Crystal & Case & Method & E(ε) − E(0) [meV atom⁻¹] & ⟨σ∥⟩ (tension positive) [GPa] \\
\hline
half-Heusler TiPdGe & +1.5% (110) biaxial strain & DFT-LDA & 5.451 & 3.706 \\